crystal  space group  case  theory  remark  result
1T-HfS2 monolayer, free-standing, with one top-side S point vacancy and one K atom  -  -  rev-vdW-DF2 on r2SCAN+rVV10 geometries  not checked against measurements  energy barrier for penetration through the sheet from above, measured from the landing site 4.22 eV; Ea for penetration of the sheet from below, from the landing site 4.29 eV
antiparallel bilayer PtS2 sliding from AbC AcB to AbC BaC stacking  -  layers pressed together at 8 GPa, registry given from bottom to top, anions as capital letters  optB86b-vdW  the same calculation in r2SCAN+rVV10 missed its lab check; sensitive to the choice of valence shells  domain wall width w_shear (FK model) 1.65 nm
GaAs (F-43m) with Ge replacing 1.56% of the As atoms (3.4×10²⁰ cm⁻³)  -  without spin-orbit coupling, periodic arrangement of neutral dopant atoms, undoped bulk r2SCAN cell dimensions  r2SCAN  the same calculation in HSE06 missed its lab check  calculated band gap change of the undoped host at the same hole concentration in a jellium background 0.003 eV; optical band gap widening (undoped host, same hole concentration, jellium background) 0.287 eV; m*h,opt of the undoped host at matched carrier density with jellium compensation 0.397 m0; bare plasma frequency ωp of the pristine host at equal hole density in a uniform neutralising background 1.09 eV
ruthenium monoaluminide (RuAl)  Pm-3m  vacancy-assisted W migration, substituting for Al, as a complex with a vacant Al site  r2SCAN  not checked against measurements; activation energies built on it missed their lab check  migration barrier in all three dimensions 4.81 eV; peak energy of the highest impurity–vacancy exchange step, measured from the most strongly bound impurity–vacancy pair 4.81 eV
wurtzite GaN  P63mc  Si on N's site, charge 0, spin 1/2, about C1 symmetry, nucleus: N with 4 Ga at 1.93 to 1.97 Å, 3.26 Å from the atom with the most spin  PBEsol on HSE06 geometries  -  isotropic hyperfine parameter A_iso of ¹⁴N 9.58 MHz; dipolar hyperfine coupling T of ¹⁴N (A∥ = A_iso + 2T) 3.65 MHz; e²Qq/h (¹⁴N) 0.32 MHz; N↑ − N↓ in the atom's Voronoi cell 0.072 electrons
two-atom system of uncharged Co and Pb in free space  -  most stable electronic state found, plus sign indicates excess positive charge on the Pb side  scalar-relativistic r2SCAN  -  μ at 0.8 Å separation -0.58 D; μ at 0.9 Å separation 0.63 D; μ at 1 Å separation 0.84 D; μ at 1.1 Å separation -0.15 D; μ at 1.2 Å separation -0.56 D; μ at 1.3 Å separation -0.26 D
one molybdenum atom on an unsupported GaSe monolayer with one selenium vacancy on the upper side  -  -  rev-vdW-DF2 on r2SCAN+rVV10 geometries  the same calculation in r2SCAN+rVV10 missed its lab check; the top is a crossing of two electronic states  saddle-point energy for permeation relative to the free atom -1.41 eV; saddle-point energy for permeation through the sheet, relative to an adatom on the pristine sheet -0.55 eV
gas-phase reaction BBr3(py) → BBr3 + pyridine  -  py: pyridine  PBE0-D3(BJ)  -  d_reactant(B-N), leaving ligand 1.601 angstrom; cumulative Wiberg-Mayer bond order of the leaving ligand to the remaining fragment 0.75; inverse compliance constant of the breaking bond 227 N/m; Q_Bader(L), L = leaving ligand, reactant geometry 0.05 e; bond snapping energy (electronic, unrelaxed fragments) 254 kJ mol⁻¹
Rh(211) with adsorbed cyclo-CH(CH2CH3)CH2CH2CH2CH2  -  -  detailed balance with unit sticking on rev-vdW-DF2  this method missed its lab check on binding energies  base-10 logarithm of the desorption rate constant in s⁻¹ at 200 °C 6.3; base-10 logarithm of the desorption rate constant in s⁻¹ at 300 °C 8.2; base-10 logarithm of the desorption rate constant in s⁻¹ at 400 °C 9.4
monoclinic HfO2  P21/c  C on O's site, on the O site with 3 Hf neighbours at a mean 2.08 Å, net spin 1 μB at charge +1 and 0 μB at charge 0, in a metastable form at charge 0  r2SCAN  it has rearranged away from the named sites; one charge is never the lowest (negative U); such energies were too low in their lab check  vertical emission energy for radiative electron capture at charge state +1 0.67 eV; vertical absorption energy for exciting an electron from the defect at charge 0 to the conduction band 3.33 eV
the gas-phase reaction MoH2Cp2 + cyclo[OSiH2OSiH2] → MoH(OSiH2OSiH3)Cp2  -  second reactant: a molecular model of a siloxane ring of two Si; surface modeled: silica  ωB97M-V//ωB97X-D3(BJ)  not checked against measurements  enthalpy change of the reaction at 298 K -24.3 kJ mol⁻¹; free enthalpy of reaction ΔrG at 100 °C and 1 bar 29.1 kJ mol⁻¹; free enthalpy of reaction ΔrG at 200 °C and 1 bar 44.6 kJ mol⁻¹; free enthalpy of reaction ΔrG at 300 °C and 1 bar 60.1 kJ mol⁻¹; free enthalpy of reaction ΔrG at 400 °C and 1 bar 75.5 kJ mol⁻¹
C-type yttrium sesquioxide  -  migration of the As interstitial, path: the lowest for long-range travel, charge -1  r2SCAN  a rival form or path lies close; not checked against measurements  activation energy for migration under hydrostatic strain, volume change -1.5% 1.129 eV; migration energy at -2% biaxial strain in the (001) plane for the most favorable orientation 1.075 eV; migration energy at +2% biaxial strain in the (001) plane for the most favorable orientation 1.003 eV; activation energy for migration in the most favorable orientation, uniaxially stressed along [110] to -1% strain 1.104 eV; activation energy for migration in the most favorable orientation, uniaxially stressed along [110] to +1% strain 1.102 eV
gas-phase dissociation InMe(OtBu)⁺ → InMe⁺ + OtBu  -  -  ωB97M-V//ωB97X-D3(BJ)  not checked against measurements  energy of dissociation at 0 K 3.04 eV
CH3C(CH2)NC(CH3)NC(CH2)CH3 adsorbed on Ni-terminated δ-Ni2Si(100) (axes b < a < c)  -  -  RPBE//rev-vdW-DF2  the same calculation in rev-vdW-DF2 missed its lab check  E_f [CH4(g)/NH3(g)/H2(g) reference] 9.78 eV
W-Rh compound WRh3  P63/mmc  cell and coordinates from the r²SCAN meta-GGA  LAK + Boltzmann transport with a constant mean free path  the same calculation in r2SCAN missed its lab check  ordinary low-field Hall coefficient RH for B ∥ a at 295 K (negative for electrons) 0.819 ×10⁻¹⁰ m³/C; 295 K low-field ordinary Hall coefficient (B along c, electrons negative, holes positive) 2.62 ×10⁻¹⁰ m³/C; 295 K ordinary Hall coeff. (low field, avg. over directions, − for electrons, + for holes) 1.42 ×10⁻¹⁰ m³/C
the gas-phase dissociative electron attachment e⁻ + BCl2(NCO) → BCl2 + NCO⁻  -  -  B2GP-PLYP-D3(BJ)//ωB97X-D3(BJ)  not checked against measurements  thermodynamic threshold energy at 0 K 2.16 eV
N2H4 adsorbed on Si(100)-(2×1), with one H on each dimer atom  -  coverage 0.85 per nm², intact  HSE06-D3//r2SCAN+rVV10  not checked against measurements  energy of adsorption, negative when adsorption is favorable -0.31 eV
2H-aluminium nitride  -  B_Al–V_N, charge +1, atom: B with 3 N at 1.53 Å, part of the defect  HSE06 ΔSCF on r2SCAN geometries  such values missed their lab check, which had only other elements  B 1s binding energy minus that of boron substituting for aluminum in charge state 0 0.60 eV
calcium palladium germanide (Ca2Pd3Ge)  R-3m  cell and coordinates from the r²SCAN meta-GGA  r2SCAN+SOC + Boltzmann transport with a constant relaxation time  the same calculation in r2SCAN missed its lab check on Hall coefficients for a constant mean free path; a component's sign depends on the scattering that is assumed  ordinary low-field Hall coefficient RH for B ∥ a at 295 K (negative for electrons) -2.56 ×10⁻¹⁰ m³/C; 295 K low-field ordinary Hall coefficient (B along c, electrons negative, holes positive) -2.03 ×10⁻¹⁰ m³/C; 295 K ordinary Hall coeff. (low field, avg. over directions, − for electrons, + for holes) -2.38 ×10⁻¹⁰ m³/C
hcp elemental ruthenium  -  pair made of vanadium at a substitutional site and a Ru vacancy, in the energetically most favorable arrangement on its migration route  RPBE  a rival form or path lies close; the same calculation in PBEsol missed its lab check  algebraically smallest eigenvalue of Pij, the elastic dipole tensor (positive if the crystal expands) -8.2 eV; median of the three elastic dipole tensor eigenvalues (positive when the crystal tends to expand) -8.0 eV; largest principal value of the elastic dipole tensor (positive for lattice expansion) -7.8 eV
amorphous Ga-Zn oxide (Ga:Zn = 1:1)  -  Ga atom (bonded to 5 O at 1.86 to 2.11 Å), defect-free, quenched sample 1  r2SCAN  such values missed their lab check; a learned potential made the glass  ⁷¹Ga quadrupolar coupling constant C_Q -11.3 MHz; electric-field-gradient (EFG) asymmetry η 0.57
gaseous RhMe(CO)4  -  name: tetracarbonyl(methyl)rhodium  r2SCAN-D4//ωB97X-D3(BJ)  not checked against measurements; the ion is at best metastable  EA_ad 0.92 eV; VDE (anion) 1.78 eV
Gd in place of Hf at the 180° domain wall on (010) in polar orthorhombic (Pca21) HfO2  -  with the tetragonal pattern kept and the polar layers in register, charge -1, defect at (0, 0, 0) of the non-polar parent's cell, one defect per 53 Å² of wall  PBEsol on r2SCAN+rVV10 geometries  not checked against measurements; uncorrected for its images' field, which can attract the wall  trapping energy of the defect at the domain wall, positive if attractive 0.055 eV; abs(E_domain 1 − E_domain 2) of the defect 0.001 eV
NbSi2  P6222  randomly placed Nb atoms on Si sites, 3.2 per 100 lattice sites, or 5% of the Si sites  PBEsol  -  typical Nb–Nb nearest-neighbor distance 3.16 angstrom; typical distance d(Nb–Si) to the closest Si atom 2.61 angstrom; typical Si–Si nearest-neighbor distance 2.57 angstrom